| Formula | Space group | Functional | ΔH_f [eV/atom] |
|---|---|---|---|
| monoclinic Al2MgSe2Te2 | #5 | PBEsol | -0.72 |
| ZnHg2S2Se | C2 | r²SCAN+rVV10 | -0.43 |